Task: estimate the r²SCAN result for TiN in Fm-3m.
Answer: bulk modulus 296 GPa
In the lab, TiN (Fm-3m) shows a bulk modulus of 318 GPa (rock-salt).

Q: What does r²SCAN give for Rh (rhodium) in Fm$\bar{3}$m?
A: The bulk modulus is 280 GPa.
In experiments on it, the bulk modulus is 270.5 GPa (fcc).

Task: estimate the r²SCAN result for MoC in P-6m2.
Answer: bulk modulus 365 GPa

Task: estimate the r²SCAN result for TaC (tantalum carbide) in Fm$\bar{3}$m.
Answer: bulk modulus 336 GPa
As measured, TaC (Fm-3m) has a bulk modulus of 330 GPa (298 K, isothermal).